Compound; Functional; Valence offset (film less substrate) [eV]; Conduction offset (film less substrate) [eV]
Mg₂Sn (111) on InP (110); r²SCAN+rVV10 with HSE06 band edges; 1.15; -0.192
Bi₂GeTe₄ (0001) on Ag₄SiO₄ (101); r²SCAN+rVV10 with HSE06 band edges; 0.361; -1.09
SrH₂ (011) on cubic CdSe (110); r²SCAN+rVV10 with HSE06 band edges; -1.05; 1.77
Pbca HfO2(010) on R-3m CaCN2(01-12); r²SCAN+rVV10 with HSE06 band edges; -1.32; -0.163
KHgF₃ (110) on InAs (110), coincidence cell 2; r²SCAN+rVV10 with HSE06 band edges; -2.26; -0.381
Fm-3m LiF(100) on Fd-3m Ge(110), fit 4; r²SCAN+rVV10 with HSE06 band edges; -4.92; 6.26
BaO (100) on Si (100); r²SCAN+rVV10 with HSE06 band edges; -2.38; -0.273
t-HfO₂ (100) on CaTiO₃ (010); r²SCAN+rVV10 with HSE06 band edges; -0.402; 1.98